DFT results

LaNiH7 (P63/mmc) by DFT-r2SCAN → cell volume per atom 7 Å3/atom
hexagonal copper(I) bromide (P63/mmc) by DFT-HSE06 → theoretical lowest direct bandgap 2.09 eV; vs experiment: CuBr (F-43m): band gap = 3.0 eV (approximate)
orthorhombic Mn2YNaO6 (Pmc21) by DFT-r2SCAN → cell volume per atom 10 Å3/atom
cubic cesium auride (F-43m) by DFT-r2SCAN → heat of formation -0.2 eV atom⁻¹